Calculated properties

| Crystal | Symmetry | Case | Method | VBM depth below vacuum [eV] |
|---|---|---|---|---|
| Sc$_2$V$_3$O$_8$(001) surface | P-1 | outermost layer Sc, subsurface 2 O, from the bulk band edges | HSE06 | 2.65 |
| Ba$_2$Cu$_2$HfSe$_5$(31-1) surface | C2/m | outermost layer Cu, subsurface Ba, from the bulk band edges | HSE06 | 4.18 |
| La6Ti3S14 | P3 | (10-10) surface, ending in S over S, La, TiS and S, from the bulk band edges | HSE06 | 4.73 |
| ZnRhF$_6$(01-12) surface | R-3 | outermost layer F, subsurface 2 F, from the bulk band edges | HSE06 | 10.34 |